[r2SCAN] LiNbO3-type MgTiO3 (R3c): density = 3.92 g/cm3, energy relative to the most stable decomposition products = 21 meV atom⁻¹, cohesive energy = 6.20 eV/atom [measured: MgTiO3 (hexagonal, R-3): density = 3.85 g/cm³ (298 K)]
[r2SCAN+rVV10] monoclinic AcSn2Br7 (Cc, no. 9): density = 5.32 g/cm3, energy relative to the most stable decomposition products = 40 meV atom⁻¹, cohesive energy = 3.53 eV/atom